Computed values

crystal	symmetry	system	functional	remark	result
HfZrO4	Pc	Al on Zr's site next to Al on Zr's site, polar orthorhombic phase, Hf and Zr in alternate (001) planes, charge -1, spin 1/2, about C1 symmetry, nucleus: O with 1 Al at 1.87 Å and 1 Hf at 2.21 Å, with the most spin	DD-PBE0 on HSE06 geometries	this charge is never the stable one	Fermi contact hyperfine coupling a_iso of ¹⁷O -44.2 MHz; anisotropic ¹⁷O hyperfine coupling constant b (A∥ = a + 2b) -113 MHz; quadrupolar coupling constant χ of oxygen-17 -12.0 MHz; spin density integrated over the atom's Voronoi cell 0.730 electrons
Si	Fd-3m	Zn on Si's site at the 90° Shockley partial, Burgers vector 1/6⟨112⟩, line along ⟨110⟩, glide plane (111), core structure: glide set, with the double-period reconstruction, one defect per 15.4 Å of line	r2SCAN meta-GGA	not checked against measurements	charge transition level ε(0/-1) at the dislocation core, relative to the bulk VBM 0.42 eV; ε(+1/0) − E_VBM in the bulk 0.01 eV; ε(0/-1) − E_VBM in the bulk 0.16 eV; ε(-1/-2) − E_VBM in the bulk 0.45 eV
perovskite CaTiO3 with 1 In for Ti and 1 F for O in 8 formula units	-	lowest arrangement found, stress-free, space group P1, pseudocubic axes a ≤ b ≤ c	PBEsol on r2SCAN+rVV10 geometries	not checked against measurements	mean Born effective charge Z*_aa of F -1.33 e; mean Born charge of fluorine in the b direction -1.39 e; average dynamical effective charge of fluorine in the c direction -2.22 e
CNb	Fm-3m, No. 225	solute Ta atoms, element-rich limits at μ_i = μ_i(pure element) or where a vacancy formation energy reaches zero, other compounds neglected	r2SCAN meta-GGA	not checked against measurements; this route is in doubt	Q_int (equilibrium, Nb-rich, from the most stable site) 12.07 eV; Q_int (equilibrium, C-rich, from the most stable site) 12.13 eV
amorphous InGaZnO_x (In/Ga/Zn molar ratio 1/2/1)	-	mean spectrum of 8 random O atoms, sample 5, generated by quenching, no defect introduced, smeared by 1 eV, energy axis anchored to the peak position measured for ZnO	r2SCAN with half a core hole	not checked against measurements; a learned potential made the glass	maximum cross section σ_max of the sole O K-edge absorption peak 1.06 Mb
Cl transfer from adsorbed SiH3Cl to the surface, leaving adsorbed SiH3, on Si-terminated C54-TiSi2(111) already bearing 10.3 CH3 per square nanometer	-	surface cell area 1.36 nm²	RPBE//rev-vdW-DF2	the surface itself rearranges; the layer rearranges into a lower form than its reference; the layer has a lower arrangement that the search missed; counts from the reactant's rearranged layer; the top may be too high, as its layer is in a higher form than the reactant's; may include a further rebuilding of the surface; the barrier may be too low, as DFT didn't follow the whole path; the reactant is unbound in this method, so this means little	intrinsic activation energy of the surface step, from the adsorbed reactant 3.42 eV
amorphous InGaZnO4 of low density (5.53 g/cm³)	-	Zn atom (bonded to 4 O; to 5 O without the defect; 3.29 Å from the defect) at interstitial H (charge +1; as a hydroxyl; nearest metals Ga at 2.3 Å, Zn at 2.3 Å, Zn at 2.7 Å, Ga at 2.8 Å and In at 3.0 Å)	r2SCAN meta-GGA	such values missed their lab check; a learned potential made the glass	⁶⁷Zn quadrupolar coupling constant C_Q 23.6 MHz; η_Q 0.85
CoSi2	Fm-3m, No. 225	one H atom captured by the Co monovacancy, H coordination: 2 Si, incl. E_f(V_Co) vs. elemental Co, H source: H2 gas	RPBE on rescaled r2SCAN geometries	not checked against measurements	solution energy E_sol excluding zero-point energy 2.70 eV; energy of solution corrected for zero-point vibrations using r2SCAN frequencies 2.73 eV
otherwise H-covered 4H-SiC(000-1)	-	reaction SiF4(g) → SiF3* + F* (dissociative adsorption) at two neighbouring top atoms (bare C and bare C), 0.98 nm² surface cell	r2SCAN+rVV10	its electronic state is in doubt	d(Si–C) at the TS (bond formed) 2.47 angstrom; d(F–C) at the TS (bond formed) 2.92 angstrom; R(Si-F) in the transition-state geometry, bond broken 1.59 angstrom; minimum possible magnitude of the imaginary frequency at the saddle point 426 1/cm
surface obtained by adding 10.7 H atoms per nm² to bare Mo(110)	-	recoil ejection of H from the surface, 3.305 eV primary knock-on atom H in the topmost position, 3 H–Mo bonds to the slab, directed along the normal toward vacuum, 0.84 nm² cell, 0 K, one simulation	r2SCAN molecular dynamics	-	H kinetic energy perpendicular to the surface at 2.2 fs 2.78 eV; H kinetic energy perpendicular to the surface at 4.75 fs 1.74 eV; H kinetic energy perpendicular to the surface at 7.53 fs 0.91 eV; H kinetic energy perpendicular to the surface at 12.43 fs 0.38 eV; H kinetic energy perpendicular to the surface at 19.59 fs 0.18 eV
B2Nb	P6/mmm, No. 191	one O atom captured by the Nb monovacancy, O coordination: 2 B, incl. E_f(V_Nb) vs. elemental Nb, O source: O2 gas	RPBE on rescaled r2SCAN geometries	not checked against measurements; the real crystal is probably full of vacancies, unlike this ideal one	solution energy E_sol excluding zero-point energy 2.15 eV; energy of solution corrected for zero-point vibrations using r2SCAN frequencies 2.22 eV
Ga2O3 in the amorphous phase	-	O atom (neighbours Ga at 1.84 Å (which has 5 O), Ga at 1.90 Å (3 O), Ga at 2.04 Å (5 O); 3.22 Å from the defect) at an O vacancy holding one H (charge 0; as H on metal; the missing O was bonded to 3 Ga; nearest metals Ga at 1.9 Å, Ga at 2.1 Å, Ga at 2.3 Å, Ga at 3.1 Å and Ga at 3.1 Å)	LAK on r2SCAN geometries	a learned potential made the glass; this form is never the stable one in HSE06	s-orbital spin population in the atom's PAW sphere 0.014 electrons; spin-up minus spin-down p occupancy of the atom's PAW sphere 0.067 electrons